Simulation summary

GGA-PBEsol predicts that selenium substituting for oxygen in monoclinic gallia (threefold (two octahedral Ga neighbors) O site, neutral) has a d(Se–Ga) to the closest Ga atom of 2.28 Å, a Se–Ga stretching force constant for the nearest Ga atom of 10.5 eV/Å², a distance from Se to each of its 2nd to 3rd closest Ga neighbors of 2.36 Å and a Se–Ga stretching force constant for the 2nd to 3rd nearest Ga atoms of 8.0 eV/Å².